Calculations on intermetallic NiCu (No. 221) (using the IrCu cell parameters) with revTPSS yield an electronic DOS in a window of about ±0.2 eV centered on the Fermi energy of 1.688 states/eV per atom, an avg. Fermi velocity v_F of 1.756 10⁵ m/s, a spin polarization near the Fermi level of -63.98 % and a largest local magnetic moment (spin contribution) of 0.251 μB. Calculations on AsInO3 (No. 62) with r2SCAN yield a ΔE_f of -1.55 eV/atom. Calculations on NiCr2SnO6 (nickel chromium tin oxide) (No. 146) ((11-20) biaxial strain, ε = +1.5%) with r2SCAN yield a V/N of 10.6 Å3/atom. Calculations on In4SiO8 (No. 12) with WC yield a V/N of 12.9 Å3/atom. Calculations on NaLi2Rh3Te6 (sodium lithium rhodium telluride) (No. 148) with TPSS (remark: doubtful: the gap is so narrow that the bands may be crossed or inverted) yield a calculated E_g of 0.11 eV. Calculations on ZrTi3Co2Ge2 (Pm) with r²SCAN+rVV10 yield an electronic DOS in a window of about ±0.2 eV centered on the Fermi energy of 0.744 states/eV per atom. With HSE06, we obtain for PdAgSn (P4/nmm) an electronic DOS in a window of about ±0.2 eV centered on the Fermi energy of 0.304 states/eV per atom. With r²SCAN+D3(BJ), we obtain for Ga3AlSe2S2 (No. 156) (-1.2% uniaxial strain parallel to [1-100]) a reciprocal of the direction-averaged inverse hole effective mass of 0.465 m_0, a ΔE vs. the undeformed cell of 1.130 meV atom⁻¹ and a σ_uniaxial (tensile > 0) of -1.229 GPa.